Computed values

## Ag$_3$V$_4$Ba$_3$ in Pmma
r²SCAN results
max. atomic moment: 1.93 μB
saturation magnetization: 0.00 T
modulus of the electron spin polarization P(E$_F$): 0.00 %
magnetic energy difference ΔE = E$_{other}$ − E$_{FM}$ (lowest-energy other order): -88 meV per magnetic atom

## Ti$_2$BiO$_5$ in P4/mmm
r²SCAN+U+rVV10 results
max. atomic moment: 0.36 μB
saturation magnetization: 0.00 T
modulus of the electron spin polarization P(E$_F$): 0.00 %
magnetic energy difference ΔE = E$_{other}$ − E$_{FM}$ (lowest-energy other order): -16 meV per magnetic atom

## SnMnBi$_2$S$_6$ in C2/m
r²SCAN+rVV10 results
max. atomic moment: 4.27 μB
saturation magnetization: 0.00 T
magnetic energy difference ΔE = E$_{other}$ − E$_{FM}$ (lowest-energy other order): -10 meV per magnetic atom

## TcMoBr$_7$ in C2/m
r²SCAN+rVV10 results
max. atomic moment: 1.21 μB
saturation magnetization: 0.00 T
magnetic energy difference ΔE = E$_{other}$ − E$_{FM}$ (lowest-energy other order): -90 meV per magnetic atom

## CoHg$_2$MgTe$_4$ in I$\bar{4}$2m
r²SCAN+rVV10 results
max. atomic moment: 2.31 μB
saturation magnetization: 0.00 T
magnetic energy difference ΔE = E$_{other}$ − E$_{FM}$ (lowest-energy other order): -28 meV per magnetic atom

## Ir$_2$Co$_4$MnB$_5$ in P$\bar{3}$m1
r²SCAN results
max. atomic moment: 3.68 μB
saturation magnetization: 0.00 T
modulus of the electron spin polarization P(E$_F$): 0.00 %
magnetic energy difference ΔE = E$_{other}$ − E$_{FM}$ (lowest-energy other order): -11 meV per magnetic atom

## BaCoInO4 in P1
r²SCAN+U results
max. atomic moment: 2.88 μB
saturation magnetization: 0.00 T
magnetic energy difference ΔE = E$_{other}$ − E$_{FM}$ (lowest-energy other order): -39 meV per magnetic atom

## Cu$_2$SrF$_6$ in C2/c
r²SCAN+rVV10 results
max. atomic moment: 0.76 μB
saturation magnetization: 0.00 T
magnetic energy difference ΔE = E$_{other}$ − E$_{FM}$ (lowest-energy other order): -13 meV per magnetic atom

## ScMoO3 in P-1
r²SCAN results
max. atomic moment: 1.14 μB
saturation magnetization: 0.00 T
magnetic energy difference ΔE = E$_{other}$ − E$_{FM}$ (lowest-energy other order): -362 meV per magnetic atom

## Ni$_4$Co$_3$B$_3$ in P6$_3$mc
r²SCAN results
max. atomic moment: 1.46 μB
saturation magnetization: 0.53 T
modulus of the electron spin polarization P(E$_F$): 7 %
magnetic energy difference ΔE = E$_{other}$ − E$_{FM}$ (lowest-energy other order): 34 meV per magnetic atom

## CrInZn$_2$S$_5$ in Cm
r²SCAN+rVV10 results
max. atomic moment: 2.83 μB
saturation magnetization: 0.00 T
magnetic energy difference ΔE = E$_{other}$ − E$_{FM}$ (lowest-energy other order): -8 meV per magnetic atom

## Mn$_3$SrO$_4$ in P4/mmm
r²SCAN+U results
max. atomic moment: 4.06 μB
saturation magnetization: 0.00 T
modulus of the electron spin polarization P(E$_F$): 0.00 %
magnetic energy difference ΔE = E$_{other}$ − E$_{FM}$ (lowest-energy other order): -27 meV per magnetic atom